First-principles data

PBEsol on rescaled r²SCAN geometries run on added carbon atom in amorphous Ta50N32O18, in one cell, highest saddle point of the easiest endless diffusion path, with Ta neighbours at 2.02, 2.03, 2.16 and 2.20 Å, ZPE neglected (remark: not checked against measurements; a cell of the glass isn't fully settled; the settled glass's own saddles weren't calculated, which makes the barrier unsure; for H in metallic glasses such barriers are mostly above the measured ones; a learned potential made the glass) finished: activation energy of permeation (per atom, from diamond) = 2.16 eV
DFT (r2SCAN) run on added fluorine atom in amorphous W36Si14N50, in one cell, at the highest saddle of the easiest endless path, with nearby atoms Si 1.92, W 2.13, N 2.16 Å away, without zero-point energy (remark: not checked against measurements; a cell of the glass isn't fully settled; the settled glass's own saddles weren't calculated, which makes the barrier unsure; for H in metallic glasses such barriers are mostly above the measured ones; a learned potential made the glass) finished: activation energy of permeation (per atom, from F2 gas) = -0.98 eV, activation energy of diffusion = 3.01 eV
RPBE on rescaled r²SCAN geometries run on added boron atom in amorphous Ru50Ta50, in one cell, at the highest saddle of the easiest endless path, with nearby atoms Ru 1.97, Ru 2.00, Ru 2.00, Ta 2.25, Ru 2.51 Å away, without zero-point energy (remark: not checked against measurements; a learned potential made the glass) finished: activation energy of permeation (per atom, from α-rhombohedral B) = 0.84 eV, activation energy of diffusion = 2.14 eV
DFT (r2SCAN) run on added carbon atom in amorphous W64B20N16, avg. over cells, w/o ZPE (remark: not checked against measurements; a cell of the glass isn't fully settled; the settled glass's own saddles weren't calculated, which makes the barrier unsure; an unconverged hop may be higher; for H in metallic glasses such barriers are mostly above the measured ones; a learned potential made the glass) finished: activation energy of permeation (per atom, from diamond) = 2.36 eV
RPBE on rescaled r²SCAN geometries run on added oxygen atom in amorphous NbN, in one cell, at the highest saddle of the easiest endless path, with nearby atoms Nb 2.09, Nb 2.13, Nb 2.21, Nb 2.29, Nb 2.36 Å away, without zero-point energy (remark: not checked against measurements; a cell of the glass isn't fully settled; the settled glass's own saddles weren't calculated, which makes the barrier unsure; for H in metallic glasses such barriers are mostly above the measured ones; a learned potential made the glass) finished: activation energy of permeation (per atom, from triplet O2 gas) = -0.89 eV, activation energy of diffusion = 2.50 eV
DFT (r2SCAN) run on added sulfur atom in amorphous Ta4N5, single supercell, highest transition state along the optimal percolating route, d(N) = 1.60 Å, d(Ta) = 2.45, 2.47, 2.66, 2.92, 3.12 Å, no ZPE (remark: not checked against measurements; for H in metallic glasses such barriers are mostly above the measured ones; a learned potential made the glass) finished: activation energy of permeation (per atom, from triplet S2 gas) = 2.82 eV
PBEsol on rescaled r²SCAN geometries run on added bromine atom in amorphous WSi2, in one cell, at the highest saddle of the easiest endless path, with nearby atoms Si 2.40, W 2.48, Si 2.50, Si 2.57, Si 2.72 Å away, without zero-point energy (remark: not checked against measurements; for H in metallic glasses such barriers are mostly above the measured ones; a learned potential made the glass) finished: activation energy of permeation (per atom, from Br2 gas) = 4.93 eV
RPBE on rescaled r²SCAN geometries run on added chlorine atom in amorphous Ta50C25N25, avg. over cells, w/o ZPE (remark: not checked against measurements; for H in metallic glasses such barriers are mostly above the measured ones; a learned potential made the glass) finished: activation energy of permeation (per atom, from Cl2 gas) = 4.08 eV
DFT (r2SCAN) run on added helium atom in amorphous Ru50Ta50, in one cell, highest saddle point of the easiest endless diffusion path, with Ta neighbours at 1.97, 2.08, 2.09 and 2.52 Å, ZPE neglected (remark: not checked against measurements; for H in metallic glasses such barriers are mostly above the measured ones; a learned potential made the glass) finished: activation energy of permeation (per atom, from He gas) = 4.15 eV
DFT (r2SCAN) run on added fluorine atom in amorphous Ta50Si20N30, in one cell, at the highest saddle of the easiest endless path, with nearby atoms Ta 2.11, Ta 2.17, N 2.31, N 2.37, Ta 2.40, Ta 2.48, Ta 2.65 Å away, without zero-point energy (remark: not checked against measurements; for H in metallic glasses such barriers are mostly above the measured ones; a learned potential made the glass) finished: activation energy of permeation (per atom, from F2 gas) = -1.31 eV
DFT (r2SCAN) run on added chlorine atom in amorphous Ta50Si20N30, avg. over cells, w/o ZPE (remark: not checked against measurements; a lower path may have been missed; the chain of hops may not join up in DFT; for H in metallic glasses such barriers are mostly above the measured ones; a learned potential made the glass) finished: activation energy of permeation (per atom, from Cl2 gas) = 3.95 eV
PBEsol on rescaled r²SCAN geometries run on added argon atom in amorphous WN, avg. over cells, w/o ZPE (remark: not checked against measurements; leaves out a cell with no converged saddle; for H in metallic glasses such barriers are mostly above the measured ones; a learned potential made the glass) finished: activation energy of permeation (per atom, from Ar gas) = 8.98 eV
PBEsol on rescaled r²SCAN geometries run on added chlorine atom in amorphous TaC, avg. over cells, w/o ZPE (remark: not checked against measurements; an unconverged hop may be higher; leaves out a cell with no converged saddle; for H in metallic glasses such barriers are mostly above the measured ones; a learned potential made the glass) finished: activation energy of permeation (per atom, from Cl2 gas) = 4.24 eV
RPBE on rescaled r²SCAN geometries run on an extra Cl atom in amorphous Al60Ti40, in one cell, at the highest saddle of the easiest endless path, with nearby atoms Ti 2.26, Al 2.29, Ti 2.33, Ti 2.34 Å away, without zero-point energy (remark: not checked against measurements; for H in metallic glasses such barriers are mostly above the measured ones; a learned potential made the glass) finished: activation energy of permeation (per atom, from Cl2 gas) = 1.60 eV
RPBE on rescaled r²SCAN geometries run on added carbon atom in amorphous TaC, one simulation cell, top saddle of the lowest-energy percolating diffusion path, with C at 1.46 Å and Ta at 2.01, 2.04, 2.11 Å, ZPE neglected (remark: not checked against measurements; a cell of the glass isn't fully settled; the settled glass's own saddles weren't calculated, which makes the barrier unsure; the chain of hops may not join up in DFT; exchange with the host's own atoms wasn't searched, and may be easier; for H in metallic glasses such barriers are mostly above the measured ones; a learned potential made the glass) finished: activation energy of permeation (per atom, from diamond) = 2.63 eV
DFT (r2SCAN) run on an extra Cl atom in amorphous W64B20N16, in one cell, at the highest saddle of the easiest endless path, with nearby atoms W 2.22, W 2.27, W 2.31, W 2.44, N 2.53, N 2.55, W 2.57 Å away, without zero-point energy (remark: not checked against measurements; an unconverged hop may be higher; for H in metallic glasses such barriers are mostly above the measured ones; a learned potential made the glass) finished: activation energy of permeation (per atom, from Cl2 gas) = 5.74 eV
RPBE on rescaled r²SCAN geometries run on added carbon atom in amorphous Ta50C25N25, avg. over cells, w/o ZPE (remark: not checked against measurements; one hop may have a higher saddle; exchange with the host's own atoms wasn't searched, and may be easier; for H in metallic glasses such barriers are mostly above the measured ones; a learned potential made the glass) finished: activation energy of permeation (per atom, from diamond) = 2.71 eV
DFT (r2SCAN) run on added hydrogen atom in amorphous Ta50Si20N30, in one cell, at the highest saddle of the easiest endless path, with nearby atoms Si 1.74, Ta 1.89, Si 2.03 Å away, without zero-point energy (remark: not checked against measurements; for H in metallic glasses such barriers are mostly above the measured ones; a learned potential made the glass) finished: activation energy of permeation (per atom, from H2 gas) = 0.91 eV, activation energy of diffusion = 1.16 eV
RPBE on rescaled r²SCAN geometries run on added oxygen atom in amorphous ZrB2, one cell, migration-limiting saddle on the easiest endless route, neighbours B 1.43 Å, Zr 2.06 Å, Zr 2.08 Å, zero-point energy not included (remark: not checked against measurements; for H in metallic glasses such barriers are mostly above the measured ones; a learned potential made the glass) finished: activation energy of permeation (per atom, from triplet O2 gas) = -1.22 eV, activation energy of diffusion = 2.34 eV
DFT (r2SCAN) run on an extra F atom in amorphous Ta50N32O18, in one cell, at the highest saddle of the easiest endless path, with nearby atoms O 2.14, Ta 2.20, O 2.33, O 2.34, Ta 2.35, Ta 2.41 Å away, without zero-point energy (remark: not checked against measurements; a cell of the glass isn't fully settled; the settled glass's own saddles weren't calculated, which makes the barrier unsure; for H in metallic glasses such barriers are mostly above the measured ones; a learned potential made the glass) finished: activation energy of permeation (per atom, from F2 gas) = -0.74 eV
PBEsol on rescaled r²SCAN geometries run on an extra O atom in amorphous Ti38B25N37, in one cell, at the highest saddle of the easiest endless path, with nearby atoms B 1.39, Ti 1.92, Ti 1.99 Å away, without zero-point energy (remark: not checked against measurements; a cell of the glass isn't fully settled; the settled glass's own saddles weren't calculated, which makes the barrier unsure; for H in metallic glasses such barriers are mostly above the measured ones; a learned potential made the glass) finished: activation energy of permeation (per atom, from triplet O2 gas) = -2.05 eV, activation energy of diffusion = 2.47 eV
RPBE on rescaled r²SCAN geometries run on an extra Cl atom in amorphous Ru80P20, in one cell, at the highest saddle of the easiest endless path, with nearby atoms Ru 2.20, Ru 2.24, Ru 2.24, Ru 2.27, Ru 2.29, Ru 2.74 Å away, without zero-point energy (remark: not checked against measurements; for H in metallic glasses such barriers are mostly above the measured ones; a learned potential made the glass) finished: activation energy of permeation (per atom, from Cl2 gas) = 4.45 eV
DFT (r2SCAN) run on an extra N atom in amorphous Ti35Si22N43, in one cell, at the highest saddle of the easiest endless path, with nearby atoms Si 1.74, Ti 2.12, Ti 2.19, Ti 2.26, Ti 2.46 Å away, without zero-point energy (remark: not checked against measurements; exchange with the host's own atoms wasn't searched, and may be easier; for H in metallic glasses such barriers are mostly above the measured ones; a learned potential made the glass) finished: activation energy of permeation (per atom, from N2 gas) = -0.06 eV, activation energy of diffusion = 2.46 eV
DFT (r2SCAN) run on an extra Br atom in amorphous Ta2N, in one cell, at the highest saddle of the easiest endless path, with nearby atoms Ta 2.53, Ta 2.59, Ta 2.61, Ta 2.64, Ta 2.72, Ta 2.78, Ta 2.84 Å away, without zero-point energy (remark: not checked against measurements; a cell of the glass isn't fully settled; the settled glass's own saddles weren't calculated, which makes the barrier unsure; for H in metallic glasses such barriers are mostly above the measured ones; a learned potential made the glass) finished: activation energy of permeation (per atom, from Br2 gas) = 3.82 eV
RPBE on rescaled r²SCAN geometries run on added sulfur atom in amorphous Ti42Si8N50, in one cell, at the highest saddle of the easiest endless path, with nearby atoms N 2.07, Si 2.14, Ti 2.29, Ti 2.55 Å away, without zero-point energy (remark: not checked against measurements; a cell of the glass isn't fully settled; the settled glass's own saddles weren't calculated, which makes the barrier unsure; for H in metallic glasses such barriers are mostly above the measured ones; a learned potential made the glass) finished: activation energy of permeation (per atom, from triplet S2 gas) = 0.75 eV